crystal	space group	system	method	result
GaZr2C	R3m, rhombohedral	-	HISS	computed electronic band gap 0.0 eV
MgSb2F8	-	neutral F vacancy (site 3 of 3) in a sheet, 33-atom cell	PBEsol	computed widest band gap in the vicinity of the Fermi level 2.179 eV; computed energy of the lowest unoccupied state relative to the highest occupied state 0.860 eV